First-principles data

RPA@PBEsol run on Fe₇Pb (space group I4/mmm) (remark: doubtful: it includes the strain energy of another functional's geometry) finished: enthalpy of formation = 0.14 eV per atom
PBEsol run on In₆AsSb₅ (space group Pmm2) finished: enthalpy of formation = -0.08 eV per atom